Calculated properties

crystal & space group & theory & electronic density of states near the Fermi level (within about 0.4 eV) [states/eV per atom] \\
\hline
Hf$_2$PtGe$_2$ & C2/m, #12 & DFT-HSE06 & 0.288 \\